Calculated properties

Be2FeO8P2 in C2 was studied in r2SCAN+U (remark: the magnetic order is undecided), where its magnetic moment equals 0.31 μ_B/atom. Within DFT (PBE), V6GaSn in Pm-3 is found to have a density of 7.06 g/cm^3, an energy above the convex hull of competing phases of 19 meV per atom, an E_coh per atom of 4.86 eV atom⁻¹ and a total density of states (TDOS) at E_F of 1.58 per eV per atom. Ca3Pt2Zn2P4 in P-3m1 was studied in r2SCAN meta-GGA, where its average volume per atom equals 19.6 Å³/atom. Within r2SCAN+rVV10, PbCO3 (lead(II) carbonate) in P21/m is found to have an E_f of -1.50 eV atom⁻¹. Experimentally, PbCO3 (cerussite, Pnma) has a formation enthalpy of -699.2 kJ/mol (298.15 K). Within r2SCAN meta-GGA, Mn3S2Se in Cmcm is found to have a largest altermagnetic band splitting of 0.83 eV, an average AM spin splitting of 0.206 eV and an energy by which the lowest altermagnetic ordering is favored over its best non-AM competitor of 31.9 meV per magnetic atom. Within r2SCAN+D4, uzonite (tetraarsenic pentasulfide) is found to have an E_f of -0.16 eV atom⁻¹. Cu7Na2S6 in P3m1 was studied in r2SCAN meta-GGA, where its magnetic moment equals 0.00 μ_B/atom. Within HSE06 hybrid DFT, Al2CaP2 in R-3m is found to have a calculated band gap of 0.83 eV.